Calculated properties

Calculations on the (010) surface of PtCu2Al (space group C2/m) (6.9 Å film) with r2SCAN yield a mean nearest-neighbour distance of 2.496 Å, a slab thickness between the outermost nuclei of 5.601 Å and a minimum nearest-neighbour distance of 2.452 Å. Calculations on an Y substitutional on Th in Th3P4-type Th3As4 (1/12 substitution) with r2SCAN yield a ΔE_sub of 0.56 eV. Calculations on the barium thallium molybdenum oxide BaTl2Mo2O8 (space group R-3m) with r2SCAN yield a formation energy per atom of -2.20 eV atom⁻¹. With LDA, we obtain for a neutral W vacancy (site 1 of 2) in TaW3Mo4 (space group Pmmm) (32-atom cell, from the pure elements) (remark: doubtful: it includes the strain energy of another functional's geometry) a ΔE_f of 4.24 eV. Calculations on the (110) surface of Mg-Zr-Zn compound MgZrZn2 (space group Fm-3m) (slab thickness = 16.1 Å) with AM05 yield a WF of 3.58 eV. With PBEsol, we obtain for a neutral S-site vacancy (site 1 of 2) in SnSSe (space group R3m) (simulation box of 24 atoms) (remark: doubtful) a net spin magnetic moment per cell of 0.145 μ_B and a largest local magnetic moment (spin contribution) of 0.021 μ_B. With WC, we obtain for the magnesium zinc mercury selenide MgZnHg4Se6 (space group Cm) (remark: doubtful: it includes the strain energy of another functional's geometry) an enthalpy of mixing ΔH_mix from the Imm2 end members MgHg2Se3 and ZnHg2Se3 of 0.979 meV atom⁻¹. With PET-OMat-S (machine-learned potential), we obtain for the Ba-Rh-Ir-Sn compound BaRhIrSn2 (space group I-4m2) (remark: without LO-TO splitting) a highest Γ-point phonon frequency of 201 cm^-1. With HISS, we obtain for the (100) surface of Ti7Rh (space group Immm) (7.7 Å film) (remark: doubtful: it includes the strain energy of another functional's geometry) a surface energy σ of 2.19 J/m^2. With PBEsol+DMFT, we obtain for an I substitutional on Se (site 6 of 6) in HfTiSSe3 (space group P3m1) (1/18 substitution) a largest long-lived d-shell local moment in the paramagnetic state of 0.061 μ_B and a maximum equal-time d-shell moment of 1.456 μ_B. Calculations on the (100) surface of V2RhGa (space group I4/mmm) (10.3 Å film) with HSEsol yield a WF of 4.64 eV. With PBEsol, we obtain for a neutral H interstitial in Ca2AgIn5 (space group I4/mmm) (32-atom cell) a near-Fermi-level density of states (DOS, window half-width ≈ 0.4 eV) of 0.440 states/eV per atom. With optB88-vdW, we obtain for a 2D sheet of Hf4SSe6Te (space group Cm) (2 ML) (remark: doubtful) an E_vac − E_VBM of 5.48 eV. Calculations on the (0001) surface of palladium tin selenide Pd2SnSe3 (space group P-3m1) (slab thickness = 10.0 Å) with PBEsol yield a near-Fermi-level density of states (DOS, window half-width ≈ 0.2 eV) of 0.609 states/eV per atom. With mBEEF, we obtain for a N substitutional on O (2-fold site) in indium titanium oxide In2TiO5 (space group Cmcm) (1/30 substitution) a net spin magnetic moment per cell of 1 μ_B and a largest local magnetic moment (spin contribution) of 0.536 μ_B. Calculations on the (100) surface of perovskite YGaO3 (space group Pnma) (11.1 Å film) with MACE-MPA-0+D3(BJ) (machine-learned potential) yield a surface energy σ of 1.50 J/m^2.